Simulation summary

DFT (r2SCAN) run on Li2La3Rh7 (R-3m), (0001)-oriented surface finished: γ_surf = 1.1 J/m2
DFT (r2SCAN) run on Zr5Ga2Si (I4/mcm) finished: atomic volume = 20 Å³/atom